When orthorhombic NiSeO₃(100) (Pnma) (d_slab = 8.8 Å) is calculated with HISS (remark: not the ground state), the computed band gap is 4.42 eV.

When the (10-10) surface of UAu2 (P6/mmm) (16.6 Å film) is calculated with r²SCAN (remark: not the ground state), the computed band gap is 0.00 eV.

When rhombohedral KLuO₂ (R3̄m) is calculated with r²SCAN, the computed band gap is 4.24 eV.

We ran r²SCAN on tetragonal LuCuCoP₂(100) (I4̄m2) (d_slab = 7.5 Å) and found that its computed band gap is 0.00 eV.

We ran HSE on tetragonal Au₅Cu₃(110) (P4/mmm) (d_slab = 4.0 Å) and found that its computed band gap is 0.00 eV.

We ran TPSS on LaTiSi (P4/nmm) and found that its computed band gap is 0.00 eV.

We ran rev-vdW-DF2 on Ge (P42/mnm) and found that its computed band gap is 0.79 eV.

We ran HSE on monoclinic HgAl₂Se₂Te₂ (C2) and found that its computed band gap is 1.94 eV.

When FrCs3H4O4 (P1) is calculated with HSE12s, the computed band gap is 5.20 eV.

When SrAs2Se2S2 (P1) is calculated with TM, the computed band gap is 1.17 eV.

We ran r²SCAN on tetragonal ordered Mg₀.₂Zn₀.₈Pt(110) (P4/mmm) (d_slab = 8.1 Å) and found that its computed band gap is 0.00 eV.

We ran HISS on orthorhombic RbNa₂Bi(010) (Pmmn) (d_slab = 10.8 Å) and found that its computed band gap is 0.71 eV.

When orthorhombic GaAl₄PAs₄(010) (Imm2) (d_slab = 10.0 Å) is calculated with HSE, the computed band gap is 1.52 eV.

When the (11-20) surface of Hg2ZnSTe2 (P3m1) (8.7 Å film) is calculated with HSE, the computed band gap is 1.70 eV.

When orthorhombic Co₂HfGe₂ (Fmmm) is calculated with HSE, the computed band gap is 0.00 eV.

We ran HISS on monoclinic Sr₃Cu₄Al₂(110) (C2/m) (d_slab = 8.0 Å) and found that its computed band gap is 0.00 eV.

We ran HSE12 on monoclinic Rb₂Se₅(010) (C2/m) (d_slab = 8.5 Å) and found that its computed band gap is 2.08 eV.

We ran DFT-LDA on rhombohedral LaTlSSe(112̄0) (R3m) (d_slab = 10.7 Å) and found that its computed band gap is 1.48 eV.

We ran GGA-PBEsol on tetragonal ZrTiGe(001) (I4/mmm) (d_slab = 14.8 Å) and found that its computed band gap is 0.00 eV.

When orthorhombic Ba₂SrPd(010) (Immm) (d_slab = 6.1 Å) is calculated with SG4, the computed band gap is 0.00 eV.

When a sheet of ZrSe2I2 (C2/m) (4 layers) is calculated with HSE03+SOC, the computed band gap is 1.66 eV.

When tetragonal Rh₃In(100) (I4/mmm) (d_slab = 3.9 Å) is calculated with HISS, the computed band gap is 0.00 eV.

We ran HSE on the (100) surface of SrMnSi (P4/nmm) (7.9 Å film) and found that its computed band gap is 0.00 eV.

When orthorhombic V₄Pd(010) (Fmmm) (d_slab = 8.5 Å) is calculated with HSE, the computed band gap is 0.00 eV.

When monoclinic Co₂Pt₄CuAl(010) (Cm) (d_slab = 5.4 Å) is calculated with HSE, the computed band gap is 0.00 eV.

We ran DD-r2SCANH on hexagonal Ca₅MgSe₆ (P6̄2m) and found that its computed band gap is 3.93 eV.

When a (110) slab of Mg₈La (film thickness ~14 Å, {100}-oriented with respect to the parent cubic axes, Cd in place of the outermost Mg) is calculated with HSE, the computed band gap is 0.00 eV.

When rhombohedral SnGe₄S₂Se₃(112̄0) (R3m) (d_slab = 7.8 Å) is calculated with HISS (remark: doubtful: the cells may differ in a second way, such as a distortion that only some of them made, so their differences needn't come from the stated change), the computed band gap is 1.48 eV.

When tetragonal ordered ZrIn₀.₅Al₀.₅ (P4/mmm) is calculated with DFT-LDA, the computed band gap is 0.00 eV.

We ran HSE on L-LiTa₃O₈ and found that its computed band gap is 5.30 eV.

We ran HSE on monoclinic InAl₅As₆(100) (C2) (d_slab = 18.3 Å) and found that its computed band gap is 1.64 eV.

When tetragonal Na₄InBr₅(110) (I4/m) (d_slab = 13.5 Å) is calculated with HISS+SOC, the computed band gap is 3.67 eV.